Simulation summary

hydrogenated amorphous silicon carbonitride (SiCN:H) with 39% H (modelled as Si36N22C28H54), reaction Si-C + HBr → Si-Br + H-C of one molecule with one Si-C bond, at one 1.92 Å bond picked for a low transition state, with the attacked Si bonded to 2 N and 2 C, and the leaving C to 1 H and 3 Si at angles of 93°, 102° and 146° to the bond by PBE0-D3(BJ) on r²SCAN+rVV10 geometries (remark: the glass is a bond-switching model) => calculated zone-centre energy gap of the cell prior to the molecule's arrival 5.49 eV, calculated Γ–Γ gap of the periodic cell at the reactant-complex geometry 5.54 eV, calculated cell bandgap at the Γ point after the reaction 5.20 eV